Relaxed structures from a DFT study of interstitial O near the interface of SiO2 on Si0.75Ge0.25(001) strained to Si

They can include metastable forms and reference structures, such as a clean host or a free molecule. Learned potentials proposed many of the starting structures, and made any amorphous part.

A periodic cell (Ge20H6O70Si113), relaxed in r2SCAN:
209
Lattice="10.8886 0 0 0 10.8886 0 0.5327 0.1803 30.2467" pbc="T T T"
O 2.806 8.219 0.138
O 8.307 2.745 0.231
Si 4.352 4.143 0.603
Si 1.634 7.135 0.573
Si 3.923 9.342 0.623
Si 1.266 1.286 0.699
Si 7.228 1.6 0.739
Si 7.426 7.415 0.725
Si 9.111 9.147 0.705
Si 9.427 3.809 0.817
Si 2.78 5.445 1.83
Si 8.295 5.561 1.929
Si 5.565 8.229 1.935
Si 0.07 8.269 1.911
Si 2.812 0.056 1.972
Si 5.626 2.792 2.002
Si 8.271 10.887 2.075
Si 10.922 2.63 2.155
Si 4.169 6.804 3.243
Si 4.197 1.431 3.321
Si 1.478 4.092 3.304
Si 6.928 4.191 3.324
Si 9.673 6.885 3.306
Si 1.441 9.577 3.338
Si 6.832 9.594 3.39
Si 9.599 1.309 3.502
Si 2.86 2.785 4.712
Si 8.223 2.784 4.682
Ge 0.108 5.496 4.667
Ge 5.496 5.475 4.721
Si 2.841 8.184 4.657
Si 8.277 8.233 4.685
Ge 5.497 0.05 4.793
Ge 0.103 10.849 4.843
Si 9.409 4.316 5.954
Ge 1.521 6.815 6.132
Ge 6.848 6.944 6.104
Si 4.136 9.519 6.136
Ge 1.557 1.367 6.157
Ge 6.948 1.425 6.176
Si 4.198 4.081 6.154
Si 9.611 9.479 6.188
O 10.227 3.559 7.122
Si 8.175 5.56 7.471
Si 5.503 8.241 7.541
Si 11.008 8.15 7.531
Si 5.558 2.757 7.551
Si 2.875 5.423 7.551
Si 2.862 10.859 7.556
Si 8.321 10.888 7.556
Si 0.354 2.516 7.826
Si 4.225 1.362 8.891
Si 6.982 4.078 8.879
Si 4.22 6.809 8.915
Si 9.662 6.762 8.856
Si 1.501 9.48 8.906
Si 6.944 9.525 8.901
Si 9.694 1.242 9.03
Si 1.662 4.02 9.019
Si 8.329 8.135 10.225
Si 8.347 2.729 10.286
Ge 5.605 5.412 10.297
Ge 11.025 5.362 10.258
Si 2.874 8.167 10.293
Ge 5.562 10.889 10.289
Si 2.997 2.699 10.376
Ge 11.042 10.757 10.396
Ge 1.574 1.337 11.721
Ge 6.93 1.408 11.71
Si 9.687 4.04 11.717
Ge 1.526 6.756 11.68
Ge 7.004 6.811 11.707
Si 9.614 9.402 11.709
Si 4.192 9.544 11.696
Si 4.298 4.054 11.764
Si 5.583 8.215 13.012
Si 8.251 10.805 13.005
Si 11.07 2.696 13.068
Si 2.936 5.41 13.09
Si 8.365 5.409 13.112
Si 10.964 8.046 13.053
Si 5.603 2.76 13.211
Si 2.896 10.871 13.17
Si 9.635 1.267 14.271
Si 1.446 9.396 14.339
Si 1.583 4.033 14.435
Si 4.291 6.87 14.391
Si 6.904 9.51 14.447
Si 7.027 4.117 14.544
Si 9.672 6.759 14.539
Si 4.225 1.397 14.584
Si 10.926 10.728 15.601
Si 8.419 2.63 15.737
Si 2.831 8.135 15.73
Si 8.299 8.2 15.823
Ge 11.119 5.379 15.857
Ge 5.796 5.725 15.861
Ge 5.613 10.898 15.931
Si 3.06 2.948 15.966
O 1.108 0.867 16.303
Si 10.119 3.585 17.026
Si 4.237 4.582 17.101
Si 3.977 9.603 17.11
Si 9.45 9.737 17.114
Si 7.332 1.141 17.179
Si 1.843 6.552 17.157
Si 0.852 1.972 17.462
O 2.361 2.586 17.468
Ge 6.958 7.172 17.518
O 3.056 5.58 17.679
O 8.401 10.882 17.677
H 3.049 10.529 17.816
H 9.691 3.944 18.391
O 5.052 3.957 18.364
O 10.029 8.95 18.434
O 6.84 1.993 18.482
O 1.136 7.193 18.477
Si 5.359 8.563 18.623
O 0.351 1.16 18.771
Si 6.354 3.395 19.129
O 7.579 4.467 19.165
O 9.614 6.407 19.214
Si 10.659 7.659 19.197
Si 8.03 6.023 19.393
O 5.955 9.857 19.466
O 4.763 7.537 19.767
Si 10.943 1.229 20.356
O 5.875 3.114 20.63
O 9.351 1.18 20.714
O 11.054 8.137 20.691
O 0.689 2.612 20.866
O 4.657 0.802 21.019
O 7.749 6.34 20.975
Si 5.651 10.42 20.961
O 0.72 10.781 21.002
O 3.273 2.993 21.223
Si 4.562 7.684 21.372
Si 4.725 2.357 21.47
O 1.594 4.985 21.601
Si 10.943 9.445 21.638
O 7.05 10.908 21.579
O 3.033 7.295 21.721
Si 8.606 0.27 21.844
Si 1.792 3.366 21.766
O 4.941 9.21 21.784
O 9.363 9.727 21.885
O 5.513 6.678 22.195
Si 7.012 6.125 22.409
Si 2.324 6.089 22.533
O 6.993 4.567 22.87
O 5.202 2.546 23.009
O 0.79 9.171 23.042
O 8.744 1.003 23.271
O 1.524 2.845 23.269
O 3.472 5.263 23.321
O 1.328 6.688 23.649
O 7.685 6.993 23.6
Si 6.201 3.523 23.835
H 1.966 3.262 24.016
Si 0.655 8.051 24.194
O 10.007 7.738 24.483
Si 8.086 1.23 24.722
O 7.202 2.586 24.687
O 5.334 4.396 24.889
Si 3.912 5.15 24.862
Si 8.563 7.236 24.936
O 7.182 10.82 25.125
O 2.732 4.244 25.518
O 4.024 6.609 25.534
O 1.341 8.578 25.54
O 8.686 5.829 25.746
O 9.31 1.447 25.755
O 7.951 8.392 25.903
O 5.43 8.854 25.918
H 2.784 10.602 26.034
Si 6.872 9.582 26.134
O 0.736 2.735 26.348
Si 4.535 7.691 26.628
Si 2.127 9.447 26.654
Si 2.015 3.603 26.814
Si 10.147 2.267 26.859
O 9.338 3.633 27.21
Si 8.947 5.21 27.219
O 3.254 8.439 27.283
O 3.095 2.641 27.53
O 5.272 4.182 27.629
O 6.899 10.215 27.632
O 5.399 6.862 27.729
O 1.615 4.814 27.796
O 1.085 9.985 27.773
O 10.164 6.058 27.906
O 5.346 1.48 27.961
O 10.371 1.241 28.098
O 7.588 5.378 28.069
Si 4.537 2.854 28.221
Si 6.001 5.473 28.313
Si 6.136 0.268 28.705
Si 0.566 5.566 28.765
Si 11.012 10.801 28.785
O 9.873 9.8 29.371
O 1.366 6.776 29.48
H 7.65 7.375 29.54
O 5.09 10.235 29.534
O 7.214 0.971 29.675
O 4.352 3.168 29.799
O 10.908 4.495 29.836
H 2.319 2.397 29.943
O 5.722 5.401 29.915
O 0.941 0.344 30.11

A periodic cell (Ge20H6O70Si113), relaxed in r2SCAN:
209
Lattice="10.8886 0 0 0 10.8886 0 0.5327 0.1803 30.2467" pbc="T T T"
O 2.797 8.222 0.13
O 8.313 2.737 0.224
Si 4.388 4.131 0.617
Si 1.637 7.126 0.565
Si 3.92 9.343 0.605
Si 1.27 1.301 0.688
Si 7.236 1.592 0.736
Si 7.434 7.404 0.732
Si 9.125 9.126 0.72
Si 9.429 3.809 0.808
Si 2.788 5.435 1.811
Si 2.815 0.066 1.949
Si 8.305 5.553 1.938
Si 0.077 8.227 1.938
Si 5.562 8.229 1.915
Si 5.669 2.792 2.034
Si 10.924 2.64 2.146
Si 8.275 10.876 2.065
Si 4.171 6.803 3.217
Si 4.202 1.427 3.308
Si 1.49 4.093 3.297
Si 1.446 9.582 3.313
Si 6.982 4.186 3.368
Si 9.685 6.831 3.35
Si 6.833 9.58 3.378
Si 9.592 1.317 3.48
Si 2.845 8.199 4.62
Si 2.865 2.783 4.697
Si 8.295 2.792 4.748
Ge 0.128 5.434 4.732
Ge 5.494 5.476 4.695
Si 8.279 8.218 4.677
Ge 5.495 0.046 4.771
Ge 0.102 10.866 4.798
Ge 1.501 1.414 6.133
Ge 6.917 1.45 6.147
Si 4.186 4.105 6.139
Ge 1.521 6.857 6.102
Ge 6.892 6.878 6.085
Si 4.124 9.526 6.11
Si 9.588 9.529 6.144
Si 9.648 4.088 6.151
Si 8.245 5.462 7.44
Si 10.992 2.743 7.537
Si 5.547 2.788 7.545
Si 2.871 5.482 7.52
Si 5.512 8.229 7.497
Si 10.99 8.21 7.468
Si 2.825 10.889 7.524
Si 8.272 10.928 7.518
Si 9.433 7.009 8.723
Si 1.549 4.05 8.848
Si 4.161 1.416 8.859
Si 9.639 1.375 8.907
Si 6.968 4.108 8.892
Si 4.215 6.844 8.899
Si 1.469 9.512 8.882
Si 6.807 9.656 8.853
O 10.053 6.294 10.03
Si 8.157 8.313 10.154
Ge 5.47 0.086 10.284
Si 2.886 2.747 10.283
Si 8.328 2.756 10.292
Ge 5.584 5.449 10.284
Si 2.856 8.19 10.273
Ge 10.998 10.863 10.289
Ge 0.396 5.128 10.582
Si 9.6 9.447 11.606
Ge 1.552 1.347 11.69
Ge 6.921 1.414 11.702
Si 4.256 4.062 11.701
Ge 7.017 6.839 11.66
Si 4.178 9.551 11.688
Si 9.698 3.916 11.836
Ge 1.661 6.763 11.786
Si 10.95 8.065 12.979
Si 5.586 8.209 12.991
Si 8.252 10.796 12.975
Si 8.378 5.425 13.083
Si 2.877 10.881 13.146
Si 11.078 2.603 13.162
Si 5.572 2.772 13.167
Si 3.019 5.401 13.163
Si 9.616 1.199 14.316
Si 1.426 9.396 14.308
Si 1.594 4.027 14.446
Si 4.346 6.875 14.429
Si 6.902 9.509 14.421
Si 7.014 4.132 14.503
Si 9.676 6.784 14.504
Si 4.211 1.409 14.564
Si 10.927 10.685 15.637
Si 8.399 2.631 15.709
Si 2.829 8.141 15.7
Ge 11.117 5.394 15.832
Si 8.299 8.211 15.805
Ge 5.829 5.722 15.888
Ge 5.608 10.902 15.9
Si 3.064 2.954 15.977
O 1.103 0.858 16.3
Si 10.107 3.591 16.99
Si 4.239 4.593 17.11
Si 1.838 6.567 17.135
Si 3.98 9.601 17.086
Si 9.436 9.73 17.136
Si 7.319 1.148 17.163
Si 0.84 1.974 17.448
O 2.351 2.584 17.468
Ge 6.985 7.173 17.525
O 3.051 5.597 17.664
O 8.387 10.891 17.668
H 3.062 10.528 17.806
O 5.035 3.977 18.391
H 9.672 3.951 18.351
O 1.125 7.221 18.447
O 6.815 1.999 18.462
O 9.972 8.932 18.468
Si 5.36 8.556 18.607
O 0.332 1.173 18.761
Si 6.344 3.396 19.131
O 7.574 4.462 19.167
O 9.634 6.377 19.224
Si 10.653 7.65 19.2
Si 8.045 6.013 19.398
O 5.94 9.856 19.453
O 4.758 7.531 19.749
Si 10.939 1.225 20.349
O 5.88 3.096 20.633
O 9.348 1.173 20.711
O 11.065 8.123 20.691
O 0.692 2.6 20.87
O 4.656 0.789 21.028
O 7.765 6.332 20.979
Si 5.648 10.408 20.954
O 0.719 10.771 20.982
O 3.277 2.983 21.227
Si 4.563 7.668 21.357
Si 4.728 2.345 21.475
O 1.595 4.971 21.61
Si 10.949 9.437 21.63
O 7.051 10.889 21.568
O 3.036 7.277 21.712
Si 8.606 0.256 21.838
Si 1.795 3.352 21.772
O 4.944 9.192 21.775
O 9.368 9.716 21.877
O 5.514 6.657 22.173
Si 7.014 6.115 22.405
Si 2.328 6.078 22.536
O 6.998 4.558 22.869
O 5.206 2.537 23.013
O 0.795 9.17 23.036
O 8.74 0.989 23.264
O 1.53 2.827 23.274
O 3.475 5.256 23.331
O 1.333 6.686 23.648
O 7.674 6.99 23.599
Si 6.207 3.514 23.836
H 1.979 3.239 24.02
Si 0.655 8.049 24.187
O 10.004 7.732 24.465
Si 8.092 1.22 24.718
O 7.209 2.577 24.686
O 5.343 4.389 24.892
Si 3.918 5.138 24.87
Si 8.564 7.229 24.928
O 7.189 10.811 25.125
O 2.746 4.223 25.527
O 4.032 6.596 25.544
O 1.333 8.576 25.538
O 9.322 1.441 25.744
O 8.69 5.818 25.731
O 7.957 8.382 25.901
O 5.436 8.845 25.924
H 2.787 10.593 26.027
Si 6.879 9.573 26.134
O 0.745 2.72 26.367
Si 4.538 7.685 26.634
Si 2.127 9.441 26.649
Si 2.022 3.595 26.827
Si 10.149 2.256 26.859
O 9.341 3.625 27.203
Si 8.95 5.202 27.206
O 3.252 8.432 27.278
O 3.096 2.643 27.564
O 5.267 4.182 27.637
O 6.913 10.209 27.631
O 5.399 6.86 27.743
O 1.618 4.82 27.792
O 1.089 9.983 27.77
O 5.355 1.475 27.941
O 10.165 6.056 27.889
O 10.354 1.221 28.096
O 7.59 5.373 28.056
Si 4.551 2.846 28.233
Si 6.006 5.47 28.316
Si 6.139 0.265 28.695
Si 0.563 5.57 28.755
Si 11.016 10.792 28.787
O 9.899 9.775 29.387
O 1.356 6.782 29.473
H 7.684 7.352 29.543
O 5.086 10.231 29.512
O 7.205 0.974 29.673
O 4.407 3.136 29.822
O 10.899 4.498 29.821
H 2.32 2.422 29.938
O 5.744 5.392 29.921
O 0.948 0.356 30.1

A periodic cell (Ge20H6O70Si113, charge +1, net moment 1 μB), relaxed in r2SCAN:
209
Lattice="10.8886 0 0 0 10.8886 0 0.5327 0.1803 30.2467" pbc="T T T"
O 2.799 8.223 0.141
O 8.305 2.746 0.233
Si 4.346 4.144 0.586
Si 1.627 7.138 0.559
Si 3.919 9.347 0.609
Si 1.257 1.285 0.682
Si 7.224 1.601 0.725
Si 7.415 7.415 0.71
Si 9.101 9.149 0.687
Si 9.427 3.813 0.807
Si 2.776 5.447 1.827
Si 8.287 5.566 1.922
Si 5.559 8.231 1.929
Si 0.06 8.275 1.907
Si 2.806 0.061 1.964
Si 5.618 2.795 1.997
Si 10.924 2.635 2.149
Si 8.269 10.888 2.072
Si 4.164 6.807 3.23
Si 4.192 1.432 3.311
Si 1.476 4.095 3.298
Si 6.923 4.193 3.31
Si 9.666 6.888 3.297
Si 1.438 9.58 3.324
Si 6.829 9.596 3.38
Si 9.598 1.315 3.489
Si 2.854 2.784 4.714
Si 8.218 2.791 4.681
Ge 0.102 5.502 4.663
Ge 5.493 5.482 4.718
Si 2.837 8.187 4.658
Si 8.271 8.236 4.686
Ge 5.494 0.054 4.79
Ge 0.102 10.853 4.842
Si 9.409 4.319 5.952
Si 4.198 4.083 6.143
Ge 1.518 6.815 6.125
Ge 6.845 6.944 6.1
Si 4.139 9.519 6.129
Ge 1.561 1.36 6.157
Ge 6.945 1.424 6.167
Si 9.612 9.481 6.18
O 10.237 3.558 7.11
Si 8.173 5.563 7.472
Si 5.501 8.242 7.544
Si 11.008 8.152 7.537
Si 5.556 2.762 7.556
Si 2.874 5.425 7.555
Si 2.867 10.856 7.56
Si 8.318 10.891 7.561
Si 0.353 2.516 7.826
Si 4.228 1.361 8.888
Si 6.986 4.078 8.876
Si 4.222 6.808 8.913
Si 9.662 6.76 8.854
Si 1.506 9.477 8.906
Si 6.945 9.523 8.899
Si 9.696 1.241 9.029
Si 1.667 4.017 9.017
Si 8.329 8.133 10.233
Si 8.347 2.73 10.293
Ge 5.608 5.414 10.305
Ge 11.028 5.363 10.264
Si 2.875 8.165 10.304
Ge 5.565 10.89 10.297
Si 2.999 2.698 10.384
Ge 11.043 10.759 10.401
Ge 1.58 1.332 11.724
Ge 6.934 1.406 11.713
Si 9.692 4.038 11.719
Ge 1.532 6.75 11.685
Ge 7.008 6.807 11.713
Si 9.621 9.398 11.71
Si 4.198 9.541 11.699
Si 4.306 4.051 11.766
Si 5.587 8.212 13.025
Si 8.255 10.801 13.011
Si 11.074 2.693 13.078
Si 2.941 5.405 13.102
Si 8.371 5.405 13.123
Si 10.969 8.043 13.063
Si 5.608 2.759 13.223
Si 2.901 10.869 13.179
Si 9.639 1.264 14.274
Si 1.456 9.391 14.344
Si 1.589 4.027 14.443
Si 4.296 6.864 14.4
Si 9.678 6.755 14.548
Si 6.912 9.506 14.454
Si 4.231 1.393 14.59
Si 7.034 4.114 14.554
Si 10.933 10.725 15.608
Si 8.428 2.626 15.748
Si 2.837 8.13 15.741
Si 8.304 8.197 15.834
Ge 11.127 5.375 15.868
Ge 5.804 5.725 15.874
Ge 5.62 10.895 15.939
Si 3.067 2.943 15.978
O 1.11 0.877 16.292
Si 10.125 3.583 17.039
Si 4.245 4.578 17.113
Si 3.982 9.602 17.115
Si 9.459 9.733 17.126
Si 7.339 1.138 17.19
Si 1.849 6.549 17.171
Si 0.856 1.965 17.471
O 2.366 2.58 17.474
Ge 6.964 7.171 17.529
O 3.063 5.576 17.684
O 8.408 10.878 17.679
H 3.049 10.532 17.809
H 9.695 3.945 18.401
O 5.061 3.951 18.369
O 10.038 8.944 18.439
O 6.846 1.99 18.488
O 1.142 7.19 18.486
Si 5.362 8.565 18.633
O 0.351 1.141 18.767
Si 6.362 3.392 19.14
O 7.587 4.464 19.163
O 9.62 6.404 19.215
Si 10.665 7.656 19.21
Si 8.039 6.018 19.404
O 5.954 9.862 19.465
O 4.763 7.536 19.767
Si 10.948 1.224 20.356
O 5.884 3.112 20.638
O 9.356 1.179 20.712
O 11.056 8.135 20.702
O 0.699 2.612 20.844
O 4.659 0.805 21.02
O 7.75 6.338 20.978
Si 5.652 10.423 20.965
O 0.726 10.779 21.005
O 3.28 3 21.214
Si 4.56 7.684 21.375
Si 4.726 2.36 21.474
O 1.593 4.987 21.594
Si 10.948 9.446 21.648
O 7.054 10.908 21.577
O 3.03 7.297 21.718
Si 8.609 0.272 21.846
Si 1.795 3.367 21.755
O 4.942 9.211 21.782
O 9.367 9.73 21.89
O 5.512 6.677 22.193
Si 7.01 6.125 22.412
Si 2.321 6.089 22.53
O 6.992 4.568 22.873
O 5.198 2.548 23.014
O 0.793 9.172 23.051
O 8.742 1.011 23.269
O 1.522 2.838 23.254
O 3.472 5.263 23.316
O 7.682 6.997 23.599
O 1.329 6.686 23.65
Si 6.198 3.525 23.839
H 1.966 3.249 24.002
Si 0.655 8.046 24.198
O 10.006 7.732 24.485
Si 8.082 1.233 24.719
O 7.198 2.588 24.693
O 5.332 4.401 24.892
Si 3.909 5.153 24.856
Si 8.56 7.236 24.934
O 7.18 10.82 25.119
O 2.73 4.245 25.512
O 4.018 6.611 25.533
O 1.335 8.57 25.549
O 8.676 5.827 25.744
O 9.303 1.444 25.759
O 7.95 8.392 25.903
O 5.428 8.855 25.912
H 2.777 10.603 26.028
Si 6.87 9.581 26.123
O 0.73 2.736 26.341
Si 4.532 7.695 26.621
Si 2.126 9.446 26.65
Si 2.009 3.604 26.803
Si 10.143 2.269 26.853
O 9.337 3.634 27.215
Si 8.94 5.21 27.214
O 3.256 8.444 27.285
O 3.085 2.642 27.527
O 5.264 4.185 27.628
O 6.896 10.215 27.626
O 5.397 6.867 27.727
O 1.609 4.814 27.791
O 1.091 9.986 27.78
O 10.154 6.061 27.907
O 5.343 1.485 27.958
O 10.371 1.247 28.099
O 7.584 5.375 28.074
Si 4.529 2.856 28.211
Si 5.997 5.477 28.303
Si 6.132 0.27 28.69
Si 0.561 5.57 28.751
Si 11.008 10.803 28.776
O 9.864 9.801 29.36
O 1.36 6.78 29.472
H 7.636 7.375 29.527
O 5.087 10.24 29.528
O 7.21 0.97 29.671
O 4.341 3.167 29.795
O 10.91 4.504 29.837
H 2.307 2.39 29.919
O 5.715 5.406 29.911
O 0.92 0.337 30.119

A periodic cell (Ge20H6O70Si113), relaxed in r2SCAN:
209
Lattice="10.8886 0 0 0 10.8886 0 0.5327 0.1803 30.2467" pbc="T T T"
O 2.759 8.234 0.103
O 8.301 2.746 0.218
Si 4.393 4.14 0.633
Si 1.629 7.125 0.575
Si 3.893 9.341 0.576
Si 1.27 1.301 0.705
Si 7.232 1.598 0.739
Si 7.443 7.405 0.738
Si 9.13 9.133 0.734
Si 9.424 3.81 0.802
Si 2.799 5.444 1.837
Si 8.316 5.554 1.948
Si 5.528 8.219 1.862
Si 2.813 0.054 1.957
Si 5.673 2.796 2.048
Si 0.081 8.227 1.954
Si 10.922 2.657 2.145
Si 8.274 10.887 2.066
Si 4.202 6.803 3.245
Si 4.186 1.438 3.309
Si 1.476 4.112 3.315
Si 1.464 9.564 3.335
Si 6.752 9.604 3.298
Si 6.996 4.185 3.382
Si 9.681 6.848 3.365
Si 9.601 1.328 3.48
Si 8.174 8.246 4.566
Si 2.857 2.789 4.706
Ge 5.545 5.48 4.744
Si 2.877 8.191 4.654
Ge 5.479 0.057 4.765
Si 8.31 2.797 4.763
Ge 0.127 5.458 4.771
Ge 0.123 10.874 4.793
Si 9.353 9.701 5.958
Ge 6.867 1.498 6.139
Si 4.199 4.093 6.147
Ge 1.61 6.799 6.143
Ge 6.982 6.873 6.136
Si 4.172 9.509 6.136
Ge 1.526 1.398 6.154
Si 9.676 4.07 6.181
O 9.981 8.625 6.991
Si 8.208 0.116 7.507
Si 8.347 5.447 7.534
Si 5.567 8.2 7.524
Si 2.864 10.867 7.534
Si 0.144 2.732 7.56
Si 5.531 2.796 7.56
Si 2.914 5.423 7.566
Si 0.324 7.92 7.775
Si 4.22 1.359 8.879
Si 9.658 1.362 8.903
Si 1.555 4.034 8.916
Si 6.985 4.087 8.901
Si 4.252 6.822 8.924
Si 6.97 9.523 8.874
Si 9.73 6.638 9.028
Si 1.577 9.494 8.958
Si 8.358 8.137 10.217
Si 2.921 2.704 10.289
Si 8.332 2.73 10.301
Ge 5.614 5.428 10.308
Si 2.927 8.175 10.335
Ge 11.016 10.837 10.293
Ge 5.569 10.875 10.273
Ge 11.066 5.277 10.395
Ge 1.556 1.343 11.693
Ge 6.921 1.396 11.709
Si 4.254 4.051 11.706
Ge 1.559 6.763 11.71
Ge 7.023 6.822 11.707
Si 4.228 9.548 11.726
Si 9.63 9.451 11.659
Si 9.678 3.983 11.787
Si 10.97 8.082 13.025
Si 5.609 8.211 13.032
Si 8.254 10.802 12.996
Si 11.074 2.656 13.11
Si 2.954 5.404 13.1
Si 8.366 5.411 13.123
Si 5.57 2.764 13.174
Si 2.89 10.882 13.153
Si 9.632 1.236 14.292
Si 1.453 9.404 14.336
Si 1.59 4.03 14.438
Si 4.31 6.86 14.398
Si 7.005 4.114 14.527
Si 9.682 6.78 14.522
Si 6.923 9.51 14.455
Si 4.215 1.405 14.575
Si 10.932 10.712 15.624
Si 8.406 2.628 15.722
Si 2.839 8.133 15.718
Ge 11.124 5.392 15.842
Si 8.312 8.203 15.831
Ge 5.803 5.718 15.875
Ge 5.614 10.904 15.918
Si 3.061 2.954 15.973
O 1.104 0.874 16.307
Si 10.108 3.597 17.003
Si 4.236 4.586 17.114
Si 3.985 9.601 17.098
Si 9.451 9.736 17.135
Si 7.329 1.145 17.176
Si 1.843 6.559 17.15
Si 0.842 1.984 17.459
O 2.352 2.597 17.471
Ge 6.968 7.169 17.522
O 3.053 5.588 17.681
O 8.397 10.887 17.677
H 3.053 10.525 17.803
O 5.043 3.965 18.384
H 9.674 3.962 18.363
O 6.831 1.997 18.476
O 1.131 7.208 18.464
O 10.01 8.952 18.465
Si 5.361 8.561 18.62
O 0.34 1.179 18.773
Si 6.35 3.395 19.135
O 7.577 4.465 19.172
O 9.622 6.398 19.218
Si 10.659 7.657 19.204
Si 8.037 6.019 19.398
O 5.95 9.856 19.467
O 4.756 7.536 19.761
Si 10.941 1.228 20.359
O 5.88 3.103 20.637
O 9.349 1.175 20.717
O 11.064 8.124 20.699
O 0.691 2.603 20.885
O 4.657 0.795 21.031
O 7.759 6.339 20.979
Si 5.649 10.413 20.965
O 0.719 10.773 20.991
O 3.278 2.99 21.231
Si 4.561 7.674 21.368
Si 4.728 2.352 21.479
O 1.594 4.974 21.627
Si 10.947 9.438 21.637
O 7.05 10.898 21.582
O 3.034 7.281 21.724
Si 8.607 0.26 21.844
Si 1.797 3.354 21.783
O 4.941 9.2 21.785
O 9.364 9.717 21.879
O 5.514 6.665 22.184
Si 7.014 6.123 22.409
Si 2.328 6.082 22.55
O 7 4.565 22.873
O 5.207 2.544 23.017
O 0.79 9.172 23.044
O 8.749 0.99 23.271
O 1.541 2.825 23.285
O 3.477 5.261 23.343
O 7.678 6.998 23.599
O 1.337 6.692 23.664
Si 6.21 3.52 23.839
H 1.992 3.236 24.03
Si 0.654 8.054 24.199
O 10.005 7.733 24.481
Si 8.094 1.224 24.721
O 7.215 2.582 24.685
O 5.349 4.392 24.899
Si 3.922 5.138 24.882
Si 8.56 7.234 24.934
O 7.186 10.817 25.125
O 2.753 4.215 25.533
O 1.33 8.589 25.547
O 4.033 6.594 25.561
O 8.677 5.823 25.737
O 9.321 1.442 25.751
O 7.952 8.389 25.905
O 5.431 8.851 25.926
H 2.787 10.605 26.037
Si 6.874 9.58 26.136
O 0.743 2.722 26.377
Si 4.536 7.692 26.643
Si 2.126 9.452 26.658
Si 2.019 3.6 26.834
Si 10.145 2.26 26.866
O 9.335 3.629 27.204
Si 8.941 5.206 27.21
O 3.249 8.439 27.284
O 3.088 2.653 27.586
O 5.248 4.204 27.647
O 6.905 10.221 27.632
O 1.612 4.835 27.783
O 5.401 6.879 27.757
O 1.09 9.995 27.78
O 5.359 1.498 27.941
O 10.155 6.062 27.892
O 10.345 1.225 28.104
O 7.582 5.373 28.063
Si 4.546 2.861 28.244
Si 6.001 5.484 28.328
Si 6.126 0.276 28.693
Si 0.553 5.57 28.754
Si 11.012 10.799 28.796
O 9.901 9.775 29.398
O 1.341 6.77 29.493
H 7.725 7.343 29.545
O 5.054 10.246 29.491
O 7.188 0.971 29.687
O 4.414 3.146 29.836
O 10.89 4.483 29.805
O 5.742 5.405 29.934
H 2.342 2.415 29.961
O 0.938 0.369 30.111
